[AMSET without the carriers' screening of phonons (r2SCAN's bands fitted to HSE06's, with spin-orbit coupling)] MoO3 (Pc), temperature: 900, bands: hse06, carriers: electrons, doping: 19: Seebeck coefficient calculated with AMSET at 900 K and an electron concentration of 10¹⁹ cm⁻³ = -569 uV/K, n-type PF_max at 900 K calculated with AMSET = 8.6 μW/(cm K²), maximum n-type power factor along the best axis at 900 K (AMSET) = 12.2 μW/(cm K²), ratio of the maximum n-type power factor along the best axis to the worst-axis power factor at the same carrier concentration (AMSET, 900 K) = 2.4, ZT at optimal n-type doping (T = 900 K, assumed κL) = 0.57
[AMSET without the carriers' screening of phonons (r2SCAN's bands fitted to HSE06's, with spin-orbit coupling)] MgZn3Te4 (I-42m): Seebeck coefficient calculated with AMSET at 900 K and an electron concentration of 10¹⁹ cm⁻³ = -233 uV/K, polar optical phonon scattering rate of electrons in the pure crystal at 900 K = 94.1 per ps, POP share of the total electron scattering rate at 900 K (pure crystal) = 92 %, σ (AMSET, ne = 10¹⁹ cm⁻³, T = 900 K) = 112 S/cm
[AMSET without the carriers' screening of phonons (r2SCAN's bands fitted to HSE06's, with spin-orbit coupling)] B-V2O5 (C2/c), temperature: 900, bands: hse06, carriers: electrons, doping: 19: Seebeck coefficient calculated with AMSET at 900 K and an electron concentration of 10¹⁹ cm⁻³ = -529 uV/K, n-type PF_max at 900 K calculated with AMSET = 8.3 μW/(cm K²), maximum n-type power factor along the best axis at 900 K (AMSET) = 17.3 μW/(cm K²), ratio of the maximum n-type power factor along the best axis to the worst-axis power factor at the same carrier concentration (AMSET, 900 K) = 10.8, ZT at optimal n-type doping (T = 900 K, assumed κL) = 0.55
[AMSET without the carriers' screening of phonons (r2SCAN's bands fitted to HSE06's, with spin-orbit coupling)] wurtzite BeTe (P6_3mc), temperature: 900, bands: hse06, carriers: electrons, doping: 19: Seebeck coefficient calculated with AMSET at 900 K and an electron concentration of 10¹⁹ cm⁻³ = -540 uV/K, n-type PF_max at 900 K calculated with AMSET = 104.4 μW/(cm K²), maximum n-type power factor along the best axis at 900 K (AMSET) = 121.8 μW/(cm K²), ratio of the maximum n-type power factor along the best axis to the worst-axis power factor at the same carrier concentration (AMSET, 900 K) = 1.7, ZT at optimal n-type doping (T = 900 K, assumed κL) = 2.65
[AMSET without the carriers' screening of phonons (r2SCAN's bands fitted to HSE06's, with spin-orbit coupling)] BiAsO4 (I41/a), temperature: 900, bands: hse06, carriers: electrons, doping: 19: Seebeck coefficient calculated with AMSET at 900 K and an electron concentration of 10¹⁹ cm⁻³ = -499 uV/K, n-type PF_max at 900 K calculated with AMSET = 4.7 μW/(cm K²), maximum n-type power factor along the best axis at 900 K (AMSET) = 5.8 μW/(cm K²), ratio of the maximum n-type power factor along the best axis to the worst-axis power factor at the same carrier concentration (AMSET, 900 K) = 2.4, ZT at optimal n-type doping (T = 900 K, assumed κL) = 0.35
[AMSET without the carriers' screening of phonons (r2SCAN's bands fitted to HSE06's, with spin-orbit coupling)] Zn4SbPI2 (I-42m), temperature: 900, bands: hse06, carriers: electrons, doping: 19: Seebeck coefficient calculated with AMSET at 900 K and an electron concentration of 10¹⁹ cm⁻³ = -325 uV/K, n-type PF_max at 900 K calculated with AMSET = 10.4 μW/(cm K²), maximum n-type power factor along the best axis at 900 K (AMSET) = 10.4 μW/(cm K²), ratio of the maximum n-type power factor along the best axis to the worst-axis power factor at the same carrier concentration (AMSET, 900 K) = 1.0, ZT at optimal n-type doping (T = 900 K, assumed κL) = 0.43
[AMSET without the carriers' screening of phonons (r2SCAN's bands fitted to HSE06's, with spin-orbit coupling)] MoSI (F-43m), temperature: 900, bands: hse06, carriers: electrons, doping: 19: Seebeck coefficient calculated with AMSET at 900 K and an electron concentration of 10¹⁹ cm⁻³ = -470 uV/K, n-type PF_max at 900 K calculated with AMSET = 23.8 μW/(cm K²), maximum n-type power factor along the best axis at 900 K (AMSET) = 23.8 μW/(cm K²), ratio of the maximum n-type power factor along the best axis to the worst-axis power factor at the same carrier concentration (AMSET, 900 K) = 1.0, ZT at optimal n-type doping (T = 900 K, assumed κL) = 1.49
[AMSET without the carriers' screening of phonons (r2SCAN's bands fitted to HSE06's, with spin-orbit coupling)] Na2InAlGe4 (Cc), temperature: 900, bands: hse06, carriers: electrons, doping: 19: Seebeck coefficient calculated with AMSET at 900 K and an electron concentration of 10¹⁹ cm⁻³ = -438 uV/K, n-type PF_max at 900 K calculated with AMSET = 42.4 μW/(cm K²), maximum n-type power factor along the best axis at 900 K (AMSET) = 51.2 μW/(cm K²), ratio of the maximum n-type power factor along the best axis to the worst-axis power factor at the same carrier concentration (AMSET, 900 K) = 1.9, ZT at optimal n-type doping (T = 900 K, assumed κL) = 1.94
[AMSET without the carriers' screening of phonons (r2SCAN's bands fitted to HSE06's, with spin-orbit coupling)] YAgCu4O8 (I-4), temperature: 900, bands: hse06, carriers: electrons, doping: 19: Seebeck coefficient calculated with AMSET at 900 K and an electron concentration of 10¹⁹ cm⁻³ = -534 uV/K, n-type PF_max at 900 K calculated with AMSET = 12.6 μW/(cm K²), maximum n-type power factor along the best axis at 900 K (AMSET) = 13.8 μW/(cm K²), ratio of the maximum n-type power factor along the best axis to the worst-axis power factor at the same carrier concentration (AMSET, 900 K) = 1.4, ZT at optimal n-type doping (T = 900 K, assumed κL) = 0.88
[AMSET without the carriers' screening of phonons (r2SCAN's bands fitted to HSE06's, with spin-orbit coupling)] AgScTe2 (P3m1), temperature: 900, bands: hse06, carriers: electrons, doping: 19: Seebeck coefficient calculated with AMSET at 900 K and an electron concentration of 10¹⁹ cm⁻³ = -534 uV/K, n-type PF_max at 900 K calculated with AMSET = 21.4 μW/(cm K²), maximum n-type power factor along the best axis at 900 K (AMSET) = 29.2 μW/(cm K²), ratio of the maximum n-type power factor along the best axis to the worst-axis power factor at the same carrier concentration (AMSET, 900 K) = 4.9, ZT at optimal n-type doping (T = 900 K, assumed κL) = 1.16
[AMSET without the carriers' screening of phonons (r2SCAN's bands fitted to HSE06's, with spin-orbit coupling)] Ag3Au3Ge10P12 (R3m), temperature: 900, bands: hse06, carriers: electrons, doping: 19: Seebeck coefficient calculated with AMSET at 900 K and an electron concentration of 10¹⁹ cm⁻³ = -380 uV/K, n-type PF_max at 900 K calculated with AMSET = 76.7 μW/(cm K²), maximum n-type power factor along the best axis at 900 K (AMSET) = 80.3 μW/(cm K²), ratio of the maximum n-type power factor along the best axis to the worst-axis power factor at the same carrier concentration (AMSET, 900 K) = 1.2, ZT at optimal n-type doping (T = 900 K, assumed κL) = 2.83
[AMSET without the carriers' screening of phonons (r2SCAN's bands fitted to HSE06's, with spin-orbit coupling)] RbMo2O4 (P1), temperature: 900, bands: hse06, carriers: electrons, doping: 19: Seebeck coefficient calculated with AMSET at 900 K and an electron concentration of 10¹⁹ cm⁻³ = -530 uV/K, n-type PF_max at 900 K calculated with AMSET = 3.3 μW/(cm K²), maximum n-type power factor along the best axis at 900 K (AMSET) = 9.6 μW/(cm K²), ratio of the maximum n-type power factor along the best axis to the worst-axis power factor at the same carrier concentration (AMSET, 900 K) = 1000, ZT at optimal n-type doping (T = 900 K, assumed κL) = 0.28
[AMSET without the carriers' screening of phonons (r2SCAN's bands fitted to HSE06's, with spin-orbit coupling)] Na6LaBi3 (R-3m), temperature: 900, bands: hse06, carriers: electrons, doping: 19: Seebeck coefficient calculated with AMSET at 900 K and an electron concentration of 10¹⁹ cm⁻³ = -198 uV/K, n-type PF_max at 900 K calculated with AMSET = 13.4 μW/(cm K²), maximum n-type power factor along the best axis at 900 K (AMSET) = 19.1 μW/(cm K²), ratio of the maximum n-type power factor along the best axis to the worst-axis power factor at the same carrier concentration (AMSET, 900 K) = 7.0, ZT at optimal n-type doping (T = 900 K, assumed κL) = 0.74
[AMSET without the carriers' screening of phonons (r2SCAN's bands fitted to HSE06's, with spin-orbit coupling)] OsSi2 (Cmce), temperature: 900, bands: hse06, carriers: electrons, doping: 19: Seebeck coefficient calculated with AMSET at 900 K and an electron concentration of 10¹⁹ cm⁻³ = -369 uV/K, n-type PF_max at 900 K calculated with AMSET = 18.5 μW/(cm K²), maximum n-type power factor along the best axis at 900 K (AMSET) = 29.1 μW/(cm K²), ratio of the maximum n-type power factor along the best axis to the worst-axis power factor at the same carrier concentration (AMSET, 900 K) = 2.7, ZT at optimal n-type doping (T = 900 K, assumed κL) = 0.96
[AMSET without the carriers' screening of phonons (r2SCAN's bands fitted to HSE06's, with spin-orbit coupling)] Ba3GaN3 (P2_1/c), temperature: 900, bands: hse06, carriers: electrons, doping: 19: Seebeck coefficient calculated with AMSET at 900 K and an electron concentration of 10¹⁹ cm⁻³ = -530 uV/K, n-type PF_max at 900 K calculated with AMSET = 3.3 μW/(cm K²), maximum n-type power factor along the best axis at 900 K (AMSET) = 5.3 μW/(cm K²), ratio of the maximum n-type power factor along the best axis to the worst-axis power factor at the same carrier concentration (AMSET, 900 K) = 3.3, ZT at optimal n-type doping (T = 900 K, assumed κL) = 0.27
[AMSET without the carriers' screening of phonons (r2SCAN's bands fitted to HSE06's, with spin-orbit coupling)] Hf4Zr6Rh9AuSn2Bi8 (P-4), temperature: 900, bands: hse06, carriers: electrons, doping: 19: Seebeck coefficient calculated with AMSET at 900 K and an electron concentration of 10¹⁹ cm⁻³ = -563 uV/K, n-type PF_max at 900 K calculated with AMSET = 34.7 μW/(cm K²), maximum n-type power factor along the best axis at 900 K (AMSET) = 64.7 μW/(cm K²), ratio of the maximum n-type power factor along the best axis to the worst-axis power factor at the same carrier concentration (AMSET, 900 K) = 3.1, ZT at optimal n-type doping (T = 900 K, assumed κL) = 1.63
[AMSET without the carriers' screening of phonons (r2SCAN's bands fitted to HSE06's, with spin-orbit coupling)] La2GeI2 (R-3m), temperature: 900, bands: hse06, carriers: electrons, doping: 19: Seebeck coefficient calculated with AMSET at 900 K and an electron concentration of 10¹⁹ cm⁻³ = -371 uV/K, n-type PF_max at 900 K calculated with AMSET = 21.0 μW/(cm K²), maximum n-type power factor along the best axis at 900 K (AMSET) = 31.5 μW/(cm K²), ratio of the maximum n-type power factor along the best axis to the worst-axis power factor at the same carrier concentration (AMSET, 900 K) = 291.0, ZT at optimal n-type doping (T = 900 K, assumed κL) = 1.10
[AMSET without the carriers' screening of phonons (r2SCAN's bands fitted to HSE06's, without spin-orbit coupling)] 2H-WTe2, temperature: 900, bands: hse06, carriers: electrons, doping: 19: Seebeck coefficient calculated with AMSET at 900 K and an electron concentration of 10¹⁹ cm⁻³ = -525 uV/K, n-type PF_max at 900 K calculated with AMSET = 136.8 μW/(cm K²), maximum n-type power factor along the best axis at 900 K (AMSET) = 159.3 μW/(cm K²), ratio of the maximum n-type power factor along the best axis to the worst-axis power factor at the same carrier concentration (AMSET, 900 K) = 1.7, ZT at optimal n-type doping (T = 900 K, assumed κL) = 4.52
[AMSET without the carriers' screening of phonons (r2SCAN's bands fitted to HSE06's, with spin-orbit coupling)] Sc2O3 (R-3c), temperature: 900, bands: hse06, carriers: electrons, doping: 19: Seebeck coefficient calculated with AMSET at 900 K and an electron concentration of 10¹⁹ cm⁻³ = -637 uV/K, n-type PF_max at 900 K calculated with AMSET = 7.0 μW/(cm K²), maximum n-type power factor along the best axis at 900 K (AMSET) = 8.9 μW/(cm K²), ratio of the maximum n-type power factor along the best axis to the worst-axis power factor at the same carrier concentration (AMSET, 900 K) = 2.8, ZT at optimal n-type doping (T = 900 K, assumed κL) = 0.56
[AMSET without the carriers' screening of phonons (r2SCAN's bands fitted to HSE06's, with spin-orbit coupling)] CdGaSbS (Pmn2_1), temperature: 900, bands: hse06, carriers: electrons, doping: 19: Seebeck coefficient calculated with AMSET at 900 K and an electron concentration of 10¹⁹ cm⁻³ = -173 uV/K
[AMSET without the carriers' screening of phonons (r2SCAN's bands fitted to HSE06's, with spin-orbit coupling)] Si2Te3 (C2/c): Seebeck coefficient calculated with AMSET at 900 K and an electron concentration of 10¹⁹ cm⁻³ = -553 uV/K, polar optical phonon scattering rate of electrons in the pure crystal at 900 K = 108.0 per ps
[AMSET without the carriers' screening of phonons (r2SCAN's bands fitted to HSE06's, with spin-orbit coupling)] Y2GeI2 (R-3m), temperature: 900, bands: hse06, carriers: electrons, doping: 19: Seebeck coefficient calculated with AMSET at 900 K and an electron concentration of 10¹⁹ cm⁻³ = -356 uV/K, n-type PF_max at 900 K calculated with AMSET = 30.8 μW/(cm K²), maximum n-type power factor along the best axis at 900 K (AMSET) = 46.1 μW/(cm K²), ratio of the maximum n-type power factor along the best axis to the worst-axis power factor at the same carrier concentration (AMSET, 900 K) = 184.5, ZT at optimal n-type doping (T = 900 K, assumed κL) = 1.43
[AMSET without the carriers' screening of phonons (r2SCAN's bands fitted to HSE06's, with spin-orbit coupling)] AlPTe4 (P-42c), temperature: 900, bands: hse06, carriers: electrons, doping: 19: Seebeck coefficient calculated with AMSET at 900 K and an electron concentration of 10¹⁹ cm⁻³ = -356 uV/K, n-type PF_max at 900 K calculated with AMSET = 4.0 μW/(cm K²), maximum n-type power factor along the best axis at 900 K (AMSET) = 5.5 μW/(cm K²), ratio of the maximum n-type power factor along the best axis to the worst-axis power factor at the same carrier concentration (AMSET, 900 K) = 1.7, ZT at optimal n-type doping (T = 900 K, assumed κL) = 0.32
[AMSET without the carriers' screening of phonons (r2SCAN's bands fitted to HSE06's, with spin-orbit coupling)] CsGaP2 (P21), temperature: 900, bands: hse06, carriers: electrons, doping: 19: Seebeck coefficient calculated with AMSET at 900 K and an electron concentration of 10¹⁹ cm⁻³ = -501 uV/K, n-type PF_max at 900 K calculated with AMSET = 15.0 μW/(cm K²), maximum n-type power factor along the best axis at 900 K (AMSET) = 18.5 μW/(cm K²), ratio of the maximum n-type power factor along the best axis to the worst-axis power factor at the same carrier concentration (AMSET, 900 K) = 1.7, ZT at optimal n-type doping (T = 900 K, assumed κL) = 0.87
[AMSET without the carriers' screening of phonons (r2SCAN's bands fitted to HSE06's, with spin-orbit coupling)] CuBeGaSe3 (Cm): Seebeck coefficient calculated with AMSET at 900 K and an electron concentration of 10¹⁹ cm⁻³ = -291 uV/K, polar optical phonon scattering rate of electrons in the pure crystal at 900 K = 79.5 per ps
[AMSET without the carriers' screening of phonons (r2SCAN's bands fitted to HSE06's, with spin-orbit coupling)] orthorhombic Bi2MoO6, temperature: 900, bands: hse06, carriers: electrons, doping: 19: Seebeck coefficient calculated with AMSET at 900 K and an electron concentration of 10¹⁹ cm⁻³ = -508 uV/K, n-type PF_max at 900 K calculated with AMSET = 1.2 μW/(cm K²), maximum n-type power factor along the best axis at 900 K (AMSET) = 3.0 μW/(cm K²), ratio of the maximum n-type power factor along the best axis to the worst-axis power factor at the same carrier concentration (AMSET, 900 K) = 37.8, ZT at optimal n-type doping (T = 900 K, assumed κL) = 0.10
[AMSET without the carriers' screening of phonons (r2SCAN's bands fitted to HSE06's, with spin-orbit coupling)] Zn2Te3O8 (C2/c), temperature: 900, bands: hse06, carriers: electrons, doping: 19: Seebeck coefficient calculated with AMSET at 900 K and an electron concentration of 10¹⁹ cm⁻³ = -549 uV/K, n-type PF_max at 900 K calculated with AMSET = 2.3 μW/(cm K²), maximum n-type power factor along the best axis at 900 K (AMSET) = 4.4 μW/(cm K²), ratio of the maximum n-type power factor along the best axis to the worst-axis power factor at the same carrier concentration (AMSET, 900 K) = 4.3, ZT at optimal n-type doping (T = 900 K, assumed κL) = 0.19
[AMSET without the carriers' screening of phonons (r2SCAN's bands fitted to HSE06's, with spin-orbit coupling)] SrPb3Se4 (Pm-3m), temperature: 900, bands: hse06, carriers: electrons, doping: 19: Seebeck coefficient calculated with AMSET at 900 K and an electron concentration of 10¹⁹ cm⁻³ = -224 uV/K, n-type PF_max at 900 K calculated with AMSET = 9.2 μW/(cm K²), maximum n-type power factor along the best axis at 900 K (AMSET) = 9.2 μW/(cm K²), ratio of the maximum n-type power factor along the best axis to the worst-axis power factor at the same carrier concentration (AMSET, 900 K) = 1.0, ZT at optimal n-type doping (T = 900 K, assumed κL) = 0.47
[AMSET without the carriers' screening of phonons (r2SCAN's bands fitted to HSE06's, with spin-orbit coupling)] ordered Mg0.25Hg0.75S (I-42m), temperature: 900, bands: hse06, carriers: electrons, doping: 19: Seebeck coefficient calculated with AMSET at 900 K and an electron concentration of 10¹⁹ cm⁻³ = -208 uV/K, n-type PF_max at 900 K calculated with AMSET = 3.1 μW/(cm K²), maximum n-type power factor along the best axis at 900 K (AMSET) = 3.2 μW/(cm K²), ratio of the maximum n-type power factor along the best axis to the worst-axis power factor at the same carrier concentration (AMSET, 900 K) = 1.0, ZT at optimal n-type doping (T = 900 K, assumed κL) = 0.23
[AMSET without the carriers' screening of phonons (r2SCAN's bands fitted to HSE06's, with spin-orbit coupling)] Zn3Sb2Se6 (I-43m), temperature: 900, bands: hse06, carriers: electrons, doping: 19: Seebeck coefficient calculated with AMSET at 900 K and an electron concentration of 10¹⁹ cm⁻³ = -477 uV/K, n-type PF_max at 900 K calculated with AMSET = 5.5 μW/(cm K²), maximum n-type power factor along the best axis at 900 K (AMSET) = 5.5 μW/(cm K²), ratio of the maximum n-type power factor along the best axis to the worst-axis power factor at the same carrier concentration (AMSET, 900 K) = 1.0, ZT at optimal n-type doping (T = 900 K, assumed κL) = 0.43
[AMSET without the carriers' screening of phonons (r2SCAN's bands fitted to HSE06's, with spin-orbit coupling)] Ba3AlN3 (P2_1/c), temperature: 900, bands: hse06, carriers: electrons, doping: 19: Seebeck coefficient calculated with AMSET at 900 K and an electron concentration of 10¹⁹ cm⁻³ = -551 uV/K, n-type PF_max at 900 K calculated with AMSET = 3.3 μW/(cm K²), maximum n-type power factor along the best axis at 900 K (AMSET) = 6.5 μW/(cm K²), ratio of the maximum n-type power factor along the best axis to the worst-axis power factor at the same carrier concentration (AMSET, 900 K) = 4.9, ZT at optimal n-type doping (T = 900 K, assumed κL) = 0.27
[AMSET without the carriers' screening of phonons (r2SCAN's bands fitted to HSE06's, with spin-orbit coupling)] Cs4HgGa12Sb6P4 (I-43m), temperature: 900, bands: hse06, carriers: electrons, doping: 19: Seebeck coefficient calculated with AMSET at 900 K and an electron concentration of 10¹⁹ cm⁻³ = -433 uV/K, n-type PF_max at 900 K calculated with AMSET = 60.2 μW/(cm K²), maximum n-type power factor along the best axis at 900 K (AMSET) = 60.2 μW/(cm K²), ratio of the maximum n-type power factor along the best axis to the worst-axis power factor at the same carrier concentration (AMSET, 900 K) = 1.0, ZT at optimal n-type doping (T = 900 K, assumed κL) = 2.26